Computed values

Compound  Symmetry  Theory  Density of states within about 0.2 eV of the Fermi level [states/eV per atom]  Mean Fermi velocity [10⁵ m/s]
Ti2AlC (titanium aluminum carbide)  R3m, no. 160  WC  0.357  4.051